Simulation summary

formula; system; functional; remark; initial-state part of the Ta 4f7/2 shift (relative to Ta bonded to 4 N in gaseous Ta(NtBu)(NEt2)3) [eV]
hydroxyl-covered hexagonal La2O3(0001) bearing 10.0 OH groups per square nanometer; "Ta atom (in C8H20N2OTa; bonded to 2 N and O, and to 2 O of the surface) of the adsorbed product of the step O-Ta(NtBu)(NEt2)2* + H2O → O-Ta(NtBu)(NEt2)(OH)* + HNEt2 (earlier: Ta(NtBu)(NEt2)3 binds at O-H and loses NEt2 as HNEt2), 0.83 nm⁻² coverage"; r²SCAN ΔSCF on r²SCAN+rVV10 geometries; "not checked against measurements; one of several forms of this termination; the surface is metastable, as it has a lower form; the product may have lower forms; less sure for a transition metal in a compound"; -0.11